wurtzite AlN (space group No. 186), magnesium-for-aluminum substitution paired with a zinc-for-aluminum substitution (MgAl–ZnAl), charge -1, spin 1/2, about Cs symmetry, nucleus: Al with 4 N at 1.86 to 1.90 Å, 1.86 Å from the atom with the most spin, mean of 2 alike by r2SCAN on HSE06 geometries -> quadrupole coupling eQVzz/h of ²⁷Al 3.19 MHz, net spin on the atom (in its Voronoi cell) -0.003 electrons
alpha-Al2O3, beryllium-for-aluminum substitution (BeAl), charge +2, spin 3/2, about C3 symmetry, nucleus: Al with 6 O at 1.83 to 2.00 Å, 2.0 Å from the atom with the most spin by HSE -> quadrupole coupling eQVzz/h of ²⁷Al 6.53 MHz, field-gradient asymmetry η 0.00, net spin on the atom (in its Voronoi cell) -0.016 electrons, net s spin on the atom (in its PAW sphere) -0.004 electrons, net p spin on the atom (in its PAW sphere) -0.009 electrons, net d spin on the atom (in its PAW sphere) -0.004 electrons